Simulation summary

Within r2SCAN+rVV10, antipolar orthorhombic Pbca ZrO2 with cation fractions of 3.12% germanium and 3.12% cerium (zero external stress, random alloy modelled by one Zr30GeCeO64 SQS) is found to have a mean Bader charge of Ge of 2.48 e, a mean Bader charge of Zr of 2.69 e, a mean Bader charge of Ce of 2.41 e and a mean Bader charge of O of -1.34 e.